First-principles data

tetragonal Sc5Sb4S in #139 by LDA (remark: doubtful: it includes the strain energy of another functional's geometry) => formation energy -1.2 eV atom⁻¹
tetragonal Zn2Fe in #139, parallel spin alignment by PBEsol => lattice parameter a 2.573 Å, cell parameter along the c axis 11.47 Å, volumetric mass density 8.160 g cm⁻³, avg. NN distance r_NN 2.573 Å